DFT results

According to r²SCAN+rVV10 shifted to the HSE06 gap, CoC4N2H4Cl2 [Cmmm] has a refractive index at 589 nm (along a) of 2.07, a refractive index at 589 nm (along b) of 2.01 and a refractive index at 589 nm (along c) of 1.79.

At the r2SCAN level, LaRh2Al3 [P6/mmm] shows a mean Bader charge (La) of 1.41 e, a mean Bader charge (Rh) of -2.55 e and a mean Bader charge (Al) of 1.23 e.

According to r2SCAN, Ti5WAl2 [I4/mmm] has a largest spin moment within a sphere of 1.09 μB.

At the r²SCAN+rVV10 level, La3RhSb [Pnma] shows a mean Bader charge (La) of 1.21 e, a mean Bader charge (Rh) of -1.92 e and a mean Bader charge (Sb) of -1.72 e.

At the r2SCAN level, Ba6Sr3In [P2_1/m] shows an energy of formation of -0.11 eV/atom.

At the r²SCAN+rVV10 level, Pd2InF8 [C2/m] shows a states at the Fermi level of 0.11 per eV per atom.

At the r²SCAN+rVV10 level, C7H20Cl3CoN4O5 [Pc] shows an energy above hull of 350 meV/atom, a cohesive energy of 3.94 eV/atom and a density of 1.93 g/cm³.

At the r²SCAN+rVV10 level, C15H8Cl5NO [P-1] shows a nearest neighbours (C–H) of 1.08 Å, a nearest neighbours (C–N) of 1.15 Å, a nearest neighbours (C–O) of 1.36 Å, a nearest neighbours (C–C) of 1.39 Å and a nearest neighbours (C–Cl) of 1.71 Å.

According to r2SCAN, Sc4CS [Imma] has a resistivity times mean free path along worst axis of 30.3 ×10⁻¹⁶ Ω m².

At the r2SCAN level, Sc2PdPtGa4 [Amm2] shows a mean interband ε2 from 800 to 2500 nm of 28.

According to r2SCAN, YIrGa4Al [P4/mmm] has a wavelength (dip in reflectance) of 430 nm and a reflectance (dip in reflectance) of 46 %.

According to r2SCAN, Hf6AuSb2 [P-62m] has a permittivity at 633 nm (ε1) of -0.89 and a permittivity at 633 nm (ε2) of 21.

According to r2SCAN, Ta6Mo5Ir [Immm] has an absorption of a small sphere in water (400 to 700 nm) of 11 μm²/μm³ and an absorption of a small sphere in water (700 to 1350 nm) of 4.6 μm²/μm³.

According to r²SCAN+U, CsMoF5 [C2/c] has a volume of 19.3 Å³/atom.

At the r²SCAN+U+rVV10 shifted to the HSE06 gap level, CrTiBr6 [C2/c] shows a refractive index at long wavelengths of 2.13, an electronic permittivity of 4.52, a refractive index at 589 nm of 2.30, a birefringence at long wavelengths of 0.089, a birefringence at 589 nm of 0.149 and an onset of direct absorption at 1 per μm of 2.22 eV.

At the r2SCAN level, LaRuGe2 [P2_1/m] shows an elastic constant (C46) of -2.8 GPa.

According to r2SCAN, CuCrHfS4 [Cm] has a quadrupole coupling size (Cr) of 6.91 MHz, a highest NQR line (Cr) of 3.51 MHz, a field gradient Vzz (Hf) of 6.97 ×10²¹ V/m², a field gradient's asymmetry (Hf) of 0.61, a quadrupole coupling size (Hf) of 568 MHz and a highest NQR line (Hf) of 117 MHz.

According to r²SCAN+rVV10, Na5TaS4Br2 [Amm2] has a distance to the next valence band of 0.18 eV.

At the r²SCAN+U level, Sr3ZnNiO6 [R-3c] shows a bulk modulus of 128 GPa.

At the r²SCAN+U level, Ca5FeO6 [C2/m] shows an electron mass (at 16° from a) of 0.75 m_e, an electron mass (along b) of 1.1 m_e and an electron mass (at 16° from the normal to the ab plane) of 1.5 m_e.

At the r2SCAN level, Ca5Pd6Si6 [Im-3m] shows a wavelength (dip in reflectance) of 660 nm and a reflectance (dip in reflectance) of 33 %.

According to r²SCAN+U, CuTa2(P2O7)3 [P21/c] has an energy above hull of 0.0 meV/atom, a density of 3.99 g/cm³ and a formation energy with spin-orbit coupling of -2.529 eV/atom.

At the r2SCAN level, Lu3Pt4 [R-3] shows a mean Bader basin volume (Lu) of 13.3 Å³ and a mean Bader basin volume (Pt) of 23.8 Å³.

According to r2SCAN, Rb2HgAcF8 [P-1] has a hole mass (at 15° from the normal to the ab plane) of 18 m_e and a hole mass (at 16° from the normal to the bc plane) of 38 m_e.